Simulation summary

## Al2BP3O12 [P63/m]
r²SCANh results
formation energy: -2.75 eV per atom

## half-Heusler NbCoSb [#216]
DFT-PBEsol results
formation energy: -0.26 eV per atom

## Mg2Ga2SeS4 [P-3m1]
vdW-DF3-opt2 results
formation energy: -1.03 eV per atom

## Sr<sub>5</sub>Ti<sub>5</sub>O<sub>13</sub> [#2]
DFT (r2SCAN) results
formation energy: -3.23 eV per atom

## TlTeI3 [P21/c]
HSEsol results
formation energy: -0.30 eV per atom

## HfMo2O8 [C2/m]
r²SCAN+rVV10 results
formation energy: -2.58 eV per atom

## MgZnNiTi<sub>3</sub>O<sub>9</sub> [#143]
r²SCAN+U results
formation energy: -2.80 eV per atom

## Mg<sub>2</sub>VI<sub>6</sub> [#12]
r²SCAN+U+rVV10 results
formation energy: -1.07 eV per atom

## SiSe [Cmc21]
r²SCAN+rVV10 results
formation energy: -0.33 eV per atom

## Sm<sub>6</sub>RuO<sub>12</sub> [#148]
DFT (r2SCAN) results
formation energy: -3.18 eV per atom

## RbNaO [#129]
DFT (r2SCAN) results
formation energy: -1.19 eV per atom

## NiAu2GeO4 [P2/c]
r²SCAN+U results
formation energy: -1.09 eV per atom

## Nb<sub>3</sub>TeI<sub>7</sub> [#156]
r²SCAN+rVV10 results
formation energy: -0.68 eV per atom

## BaB<sub>2</sub>S<sub>4</sub> [#9]
DFT (r2SCAN) results
formation energy: -1.15 eV per atom

## NdMnO4 [I41/amd]
r²SCAN+U results
formation energy: -2.48 eV per atom

## Ca<sub>2</sub>Rh<sub>3</sub>P [#166]
DFT (r2SCAN) results
formation energy: -0.79 eV per atom

## Lu<sub>2</sub>CoAl<sub>3</sub> [#194]
DFT (r2SCAN) results
formation energy: -0.51 eV per atom

## Rb<sub>6</sub>MgCl<sub>8</sub> [#225]
DFT (r2SCAN) results
formation energy: -2.21 eV per atom

## BeZnSi<sub>2</sub>P<sub>4</sub> [#82]
r²SCANh results
formation energy: -0.43 eV per atom

## PrAu9Zn3 [C2/m]
DFT (r2SCAN) results
formation energy: -0.36 eV per atom

## Sc<sub>2</sub>Ni<sub>4</sub>Ga<sub>3</sub> [#166]
DFT (r2SCAN) results
formation energy: -0.53 eV per atom

## MgRh<sub>2</sub> [#62]
r²SCAN+rVV10 results
formation energy: -0.19 eV per atom

## Ti<sub>3</sub>PtC<sub>2</sub> [#194]
DFT (r2SCAN) results
formation energy: -0.96 eV per atom

## Sr2LaO3 [Immm]
DFT (r2SCAN) results
formation energy: -2.94 eV per atom

## Pb<sub>2</sub>PtO<sub>4</sub> [#55]
DFT (r2SCAN) results
formation energy: -1.02 eV per atom

## Ba<sub>3</sub>Ga<sub>3</sub>Si [#44]
DFT (r2SCAN) results
formation energy: -0.53 eV per atom

## Sc5SiTe4 [I4/m]
DFT (r2SCAN) results
formation energy: -1.24 eV per atom

## Ag<sub>6</sub>IrF<sub>12</sub> [#148]
DFT (r2SCAN) results
formation energy: -1.38 eV per atom

## thorianite (ThO<sub>2</sub>)
r²SCAN+rVV10 results
formation energy: -4.25 eV per atom
observed: formation enthalpy -1230.5 kJ/mol (single crystal, 298 K)

## Li<sub>4</sub>CoF<sub>7</sub> [#1]
r²SCAN+U results
formation energy: -2.82 eV per atom

## Pt<sub>7</sub>Sn [#225]
DFT (r2SCAN) results
formation energy: -0.19 eV per atom

## NiGeTeO<sub>6</sub> [#102]
r²SCAN+U results
formation energy: -1.46 eV per atom